Simulation summary

Q: What does r2SCAN ΔSCF on r2SCAN+rVV10 geometries give for an O atom (bonded to Mo, and to Ir of the surface) of intact adsorbed MoO2Cl2 on bare Ir(111) (coverage 0.98 per nm²) (remark: not checked against measurements; partly dissociated, with a bond stretched by over 18%; at best metastable, as a reacted form is lower)?
A: The O 1s binding energy plus the adsorbate-free surface's work function minus the 1s binding energy of O bonded to Mo in gaseous MoO2Cl2 is -3.20 eV, the O 1s BE shift, initial-state part (adsorbate-free surface WF added, reference: O bonded to Mo in gas-phase MoO2Cl2) is -0.11 eV and the final-state component ΔE_final of the O 1s shift from O bonded to Mo in MoO2Cl2 gas, after addition of the work function of the surface without adsorbate is -3.09 eV.

Task: estimate the optB88-vdW//rev-vdW-DF2 result for the reaction MoCp(CO)2* → Mo(CO)2* + (Cp)* on Mo(110) precovered with 11.4 O per nm² (1.75 nm² cell) (remark: this method puts whole depositions too far uphill; the layer rearranges into a higher form than its reference, and a lower one may exist; the layer has a lower arrangement that the search missed).
Answer: ΔE of reaction with adsorbates at infinite separation 1.58 eV

Task: estimate the r2SCAN+rVV10 result for one Y atom on suspended single-layer 1H-WS2 with two vertically aligned S vacancies, one per face (remark: not checked against measurements).
Answer: Eb for penetration through the sheet, from the landing site 6.04 eV

Q: What does r2SCAN+rVV10 give for a surface Co atom (bonded to 7 Si, and to Ta of the adsorbate; 0.3 Å below the adsorbate-free surface's top heavy atom) beside intact adsorbed TaCl5 on clean Si-Co-Si trilayer-terminated CoSi2(111) (coverage 0.91 per nm²) (remark: at best metastable, as a reacted form is lower)?
A: The Co-Si bond length (min) is 2.23 Å, the longest Co-Si bond distance is 2.51 Å and the bond length between surface Co and adsorbate Ta is 2.58 Å.

Q: What does DFT-r2SCAN give for an H-occupied O vacancy in amorphous In-Ga oxide with In:Ga = 1:5 (charge 0, with H bonded to Ga at 1.57 Å, In at 2.10 Å, and 2.56 Å from the nearest O) (remark: a learned potential made the glass)?
A: The Bader charge of the hydrogen atom is -0.42 e.

Task: estimate the r2SCAN+rVV10 result for one NH3 molecule in carbon-doped oxide (SiCOH) with one CH3 for every three Si (amorphous Si30C10O55H30 model) (remark: not checked against measurements; the glass is a bond-switching model).
Answer: E(host + gas) − E(host) − E(free gas) at the most stable site (median of 5 cells) -0.45 eV and dissolution energy at the most favorable site including zero-point energy (referenced to the free gas, negative for binding, median across 5 cells) -0.39 eV

Task: estimate the DD-RSH-CAM result for the Mg_Si defect in Si2CN4 (space group #41).
Answer: PL FWHM (300 K, electron capture, initial charge -1) 0.86 eV

Q: What does r2SCAN on r2SCAN+rVV10 geometries give for a surface O atom (bonded to Si, and to Ta of the adsorbate; 0.5 Å below the adsorbate-free surface's top heavy atom) beside reacted Ta(NMe2)5 (split into C8H24N4Ta (on O) and C2H6N (on Si)) on dehydrated amorphous SiO2 with strained, exposed Si sites and 1.4 free OH/nm² (coverage 0.69 per nm²) (remark: one small patch, and a learned potential made the glass; the surface is metastable, as it has a lower form; other products may be lower)?
A: The ground-state q_Bader(O) is -1.47 e and the q_Bader(O) with the core hole (hole charge included) is -0.85 e.

Task: estimate the transition-state theory on optB88-vdW//r2SCAN+rVV10 result for the reaction [C4H4N]* + HfCl4 → Cl* + [C4H4N]HfCl3 at a full inhibitor layer of pyrrole (bound by pyrrole + OH* → C4H4N* + H2O; 3.3 per nm²), less one molecule per cell, on amorphous HfO2 with 6.7 OH per nm² (1.19 nm² cell, gas at 10 Pa) (remark: not checked against measurements; in the adsorbed product the ligand only bridges to the surface; one patch of a glass that a learned potential made; the separated products may be too high; with estimated vibrations).
Answer: Arrhenius activation energy for desorption of the gaseous product at 250 °C 1.05 eV and log10 of the first-order rate constant for desorption of the gaseous product in s⁻¹ at 250 °C 8.4

Q: What does ωB97M-V//ωB97X-D3(BJ) give for the gas-phase dissociation AlMe3(SMe2)⁺ → AlMe3⁺ + Me2S (remark: not checked against measurements)?
A: The dissociation energy D_0 is 1.64 eV.

Q: What does r2SCAN+rVV10 give for the etch step (*Si)GeHCl2 + HF(g) + H2O(g) → *SiH + GeHCl2F(g) + H2O(g) (HF breaking the last Ge-Si back bond, with H2O as the proton's relay) on Si(111) with a single hydrogen atom chemisorbed on each first-layer silicon atom (1.15 nm² cell) (remark: this method missed its lab check on barriers)?
A: The E_act (adsorbed reactants → TS) is 2.04 eV, the energy of the transition state with respect to the infinitely separated reactants is 1.16 eV and the energy barrier for the back reaction from the adsorbed product complex is 1.62 eV.

Task: estimate the ωB97M-V without VV10//ωB97X-D3(BJ) result for gaseous ZrCl4 (name: zirconium tetrachloride) (remark: not checked against measurements).
Answer: static isotropic electronic polarizability α_iso 14.3 Å3

Q: What does DFT-r2SCAN give for a Ga atom (bonded to 4 O; 3.56 Å from the defect) at an O vacancy (charge 0; the missing O was bonded to 3 Ga; nearest metals Ga at 1.5 Å, Ga at 1.9 Å, Ga at 2.5 Å, Ga at 3.1 Å and Ga at 3.5 Å) in amorphous GaZnO_x (Ga/Zn = 5/1) (remark: not checked against measurements; a learned potential made the glass; with the core hole its sign may differ)?
A: The initial-state Ga 1s core-level shift (CLS) from the mean Ga binding energy in the defect-free film is -0.57 eV and the Ga 1s binding energy shift in the initial-state approximation, relative to the same atom without the defect is 0.03 eV.

Q: What does r2SCAN+rVV10 give for a RuAl(001)/PbTiO3(001)/RuAl(001) capacitor (P4mm film, Ru-terminated electrodes) under short-circuit boundary conditions (17 cation planes thick, ending in PbO, CsCl-type RuAl strained to fit the film, abrupt single-domain model, planes counted from the interface that the polarization points away from) (remark: not checked against measurements; the electrode is strained by up to 8.0%)?
A: The out-of-plane polar shift between the cation and anion sublattices at cation layer 7 is 0.50 Å, the out-of-plane polar shift between the cation and anion sublattices at cation layer 8 is 0.36 Å, the out-of-plane polar shift between the cation and anion sublattices at cation layer 9 is 0.50 Å, the out-of-plane polar shift between the cation and anion sublattices at cation layer 10 is 0.36 Å, the out-of-plane polar shift between the cation and anion sublattices at cation layer 11 is 0.50 Å and the out-of-plane polar shift between the cation and anion sublattices at cation layer 12 is 0.36 Å.

Q: What does LC-ωPBE-D3(BJ)/SMD//B3LYP-D4 give for the aqueous cleavage of the Si-Si bond of SiF-Si across the dimer of a nine-atom cage cut from Si(100) and capped with H (a cluster model of silicon) by water (3 further explicit waters, in pure water, direct path with no adduct) (remark: this method missed its lab check)?
A: The free energy of the pre-reaction complex with respect to the isolated reactants at 25 °C is 22.0 kJ/mol, the Gibbs energy change ΔG at 25 °C on going from the separate reactants to the first transition state (in which Si–O forms, Si–Si breaks and H is transferred) is 100.7 kJ/mol, the G_rel of the intermediate after bond scission and attachment of a new group to the center (25 °C, reference: separated reactants) is 70.0 kJ/mol, the G_rel of the 2nd TS (2 H transfers, T = 25 °C, zero at isolated reactants) is 72.6 kJ/mol and the relative Gibbs energy of the post-reaction complex (25 °C, separated reactants as zero) is -69.2 kJ/mol.

Q: What does DD-PBE0 on HSE06 geometries give for the V_C-V_Si associate in 3C-SiC (3C polytype, charge +1, spin 3/2, about C3v symmetry, nucleus: Si with 4 C at 1.85 to 1.89 Å, 1.85 Å from the atom with the most spin, mean of 3 alike) (remark: a state with opposed spins is lower; not HSE06's ground state)?
A: The spin-up minus spin-down electron count in the atom's Voronoi cell is 0.011 electrons.

Task: estimate the ωB97M-V//ωB97X-D3(BJ) result for the gas-phase dissociation Se(OH)⁺ → Se⁺ + OH (remark: not checked against measurements).
Answer: dissociation energy D_0 3.40 eV

Q: What does DFT (LDA) give for wurtzite AlN co-doped with Ca (16.7% of cation sites) and Sn (16.7% of cation sites) (stress-free, one quasi-random Al32Ca8Sn8N48 cell)?
A: The static relative permittivity εr normal to c at constant strain is 9.92 and the κ33 (static, fixed strain) is 11.60.

Task: estimate the DFT-HSE06 result for an O vacancy in amorphous In-Ga-Zn oxide (In:Ga:Zn = 1:2:1) (171-atom sample no. 2) (remark: a learned potential made the glass; not checked against measurements; corrected for the glass's own relaxation).
Answer: percolation threshold energy for long-range hopping above the most stable site, charge state +2 1.25 eV

Task: estimate the HSE06 on r2SCAN+rVV10 geometries result for a free-standing (011) film of 8 cation layers cut from polar orthorhombic (Pca21) ZrO2 (polar axis c, with 1 × (OH⁻ added on the positive face and H⁺ added on the negative face) per 38 Å² cell) (remark: not checked against measurements; sensitive to the arrangement of H; the k-mesh can miss a band edge).
Answer: IP of the P+ surface 7.68 eV, ionisation potential at the negatively polarised face 6.36 eV, electron affinity χ of the positively poled surface 2.89 eV, P− surface electron affinity 1.57 eV and computed electronic band gap (counting any surface states) 4.79 eV

Task: estimate the optB88-vdW//rev-vdW-DF2 result for the elementary step Ni(CH2CHCH2)* + * → Ni* + CH2CHCH2* on NiSi(111) (Ni/Si termination) (remark: the same calculation in rev-vdW-DF2 missed its lab check; the saddle has no imaginary mode on a rigid slab).
Answer: activation energy from the adsorbed reactant 0.96 eV

Q: What does r2SCAN+rVV10//rev-vdW-DF2 give for the dissociation of adsorbed W(CH3)5 into adsorbed W(CH3)4 and CH3 on the Si-terminated (112) surface of tetragonal WSi2 (remark: this method puts whole depositions too far uphill)?
A: The ΔE of reaction with adsorbates at infinite separation is -2.32 eV.

Task: estimate the r2SCAN + harmonic transition-state theory result for O_i diffusion in Ti5Si3 (space group #193) (in the fastest direction, along [001], under 1 bar each of H2O and H2, as if the solution stayed dilute and no compound formed) (remark: not checked against measurements; beyond the dilute limit, so only a formal value).
Answer: common logarithm of the permeability coefficient in atoms per metre per second at 100 °C 30.7, common logarithm of the permeability coefficient in atoms per metre per second at 400 °C 25.8 and common logarithm of the permeability coefficient in atoms per metre per second at 800 °C 23.6

Q: What does r2SCAN+rVV10 give for a single Pt atom adsorbed on the bare Ta-terminated θ-TaN(0001) surface (remark: this method missed its lab check on metal adatoms; the program warned about an electronic state; the slab's magnetism may be an artefact)?
A: The adatom binding energy relative to the free atom (negative = bound) is -7.507 eV.

Q: What does transition-state theory on rev-vdW-DF2//r2SCAN+rVV10 give for the reaction HfCp(NMe2)3 → Hf(C5H5)(NMe2)2* + NMe2* (HfCp(NMe2)3 = (cyclopentadienyl)tris(dimethylamido)hafnium) at a full inhibitor layer of acetic acid (bound by AcOH → C2H3O2* + ½ H2; 7.4 per nm²) on clean tungsten (110) surface (1.48 nm² cell, gas at 10 Pa) (remark: not checked against measurements; from a constrained structure, not a true saddle; the inhibitors move aside, over an unknown barrier; with estimated vibrations)?
A: The log10 k_fwd (k_fwd in s⁻¹, adsorbed reactant) at 250 °C is -67.7.

Task: estimate the rev-vdW-DF2 result for the reaction CH2C(CH2)C(CH2)CH2* → CH2C(CH)C(CH2)CH2* + H* on Ru/Si-terminated CsCl-type RuSi(110) (remark: not checked against measurements).
Answer: ΔE of reaction with adsorbates at infinite separation 0.50 eV

Task: estimate the RPBE//rev-vdW-DF2 result for the surface reaction MoO2Cl2(a) → MoO2Cl(a) + Cl(a) on the Si termination of tetragonal MoSi2(112) in the presence of 4.8 preadsorbed Cl atoms per nm² (1.24 nm² cell) (remark: the surface itself rearranges; the layer rearranges into a higher form than its reference, and a lower one may exist; the reactant is unbound in this method, so this means little).
Answer: activation energy from the adsorbed reactant 0.07 eV

Task: estimate the PBE0-D3(BJ) on r2SCAN+rVV10 geometries result for the reaction Al-O + NH3 → Al-NH2 + H-O of one molecule with one Al-O bond in HfAl2O5 in the amorphous state (at one 1.85 Å bond picked as typical, with the attacked Al bonded to 5 O, and the leaving O to 3 Al at angles of 100° and 131° to the bond) (remark: not checked against measurements; a learned potential made the glass; other bonds change too; the search is unsure in glasses with a metal).
Answer: energy of the pre-reaction complex relative to the gas-phase molecule and the bare glass 0.68 eV

Q: What does HSE06-D3(BJ)//r2SCAN+rVV10 give for the etch step *AsH2 + *AsH → *As + AsH3(g) (AsH3 forming from AsH2 and a neighbouring AsH; once the site has reacted with 3 HF) on bare In0.5Ga0.5As(110) (1.46 nm² cell) (remark: not checked against measurements; a better way to the gas may need less; the alloy is an ordered stand-in)?
A: The energy to desorb the gaseous product is 1.07 eV.

Q: What does r2SCAN+rVV10 give for Hf0.5Zr0.5O2, polar orthorhombic phase (Pca21) ((111) film at +2% biaxial strain, one quasi-random Hf16Zr16O64 cell, single domain, axis 1 the long one and 3 along the polarization as counted from fluorite) (remark: not checked against measurements)?
A: The stiffness matrix element C44 is 86 GPa, the stiffness matrix element C55 is 75 GPa and the stiffness matrix element C66 is 117 GPa.

Q: What does PBE0-D3(BJ)/SMD//B3LYP-D4 give for the aqueous cleavage of the Sn-O bond of Sn(OH)3-OIn(OH)2(H2O) (a cluster model of an oxide of In, Ga, Zn or Sn, such as IGZO or ITO) by F⁻ (3 further explicit waters, etchant at 1 mol/L, a path on which the metal first binds the new group) (remark: this method missed its lab check; the change with temperature is unreliable; the metal has fewer neighbors than in many solids, so may react far more easily than its film; the metal may hold too few waters; ωB97M-V's barriers on metals are below measured ones; forms with a further bridge, which can be much lower, were left out)?
A: The log10(k_Eyring/s⁻¹) per bond at 80 °C with 1 mol/L etchant is 7.3.

Task: estimate the DFT-r2SCAN result for an O atom (bonded to 2 In and 2 Zn; 2.94 Å from the defect) at interstitial H (charge -1; as a hydroxyl; nearest metals Zn at 2.7 Å, In at 2.7 Å, In at 2.8 Å, Zn at 2.8 Å and In at 3.0 Å) in amorphous InZnO_x (In/Zn = 1/1) (remark: not checked against measurements; a learned potential made the glass; it may ionize in a larger cell; metals trap two of the electrons, and in HSE06 such forms are almost never as stable as charge +1; includes a lasting rearrangement of the glass; without the cell's charged background, about 0.2 eV higher per unit of positive charge; with the core hole its sign may differ).
Answer: initial-state O 1s core-level shift (CLS) from the mean O binding energy in the defect-free film 0.52 eV and O 1s binding energy shift in the initial-state approximation, relative to the same atom without the defect 0.30 eV